Computed values

1. W2Ga2Al7, (010) film, about 12 Å thick (on the ordered crystal's own axes), with Pb for the outermost Ga: LDA (VWN) average DOS within approximately ±0.2 eV of the Fermi level 0.466 states/eV per atom
2. silver indium telluride AgInTe₂ (Pna2₁, #33), substitutional Zn impurity at the In site, sublattice concentration 1/8: DFT (LDA) (remark: doubtful: it includes the strain energy of another functional's geometry) energy of substitution 0.28 eV
3. scandium titanium nitride Sc₃TiN₄ (Pm-3m, #221): PET-OMat-S (machine-learned potential) ΔE_f -1.90 eV per atom
4. zirconium silicide Zr₂Si (I4/mcm, #140), substitutional Sb impurity at the Zr site, sublattice concentration 1/16: DFT-HSE06 (remark: doubtful: it includes the strain energy of another functional's geometry) energy of substitution 1.34 eV
5. InAl2Sb3 (Cc): MACE-MPA-0 (machine-learned potential) volume per atom 31.8 Å³ per atom
6. indium gallium arsenide In₃GaAs₄ (Pmm2, #25), neutral Ga vacancy, pure-element reservoirs, 32-atom supercell: DFT-PBEsol energy of formation 3.28 eV
7. titanium aluminum oxide Ti₂AlO₅ (Cmcm, #63), (001) face, 19.3 Å slab: DFT-PBEsol E_vac − E_F 3.05 eV
8. titanium manganese oxide TiMnO₄ (P2₁/c, #14), neutral O vacancy (next to 1 Mn and 2 Ti), periodic cell with 36 atoms: DD-RSH-CAM (remark: doubtful) computed widest gap in the density of states around E_F 1.360 eV, total spin moment m_s of the cell 0.000 Bohr magnetons
9. molybdenum zinc indium fluoride MoZnInF₆ (P312, #149), (11-20) face, 11.0 Å slab: N12 largest local magnetic moment (spin contribution) 2.514 Bohr magnetons
10. nickel germanide Ni₅Ge (Cmmm, #65), (010) face, 10.4 Å slab: PBEsol+DMFT computed E_g 0.00 eV
11. Ti3W2Zn (P4/mmm): PET-OMat-S (machine-learned potential) compression modulus 139 GPa
12. nickel oxide NiO₂, two-dimensional (2D) nanosheet: optB88-vdW computed widest gap in the density of states around E_F 1.460 eV, computed energy gap between occupied and unoccupied states 1.460 eV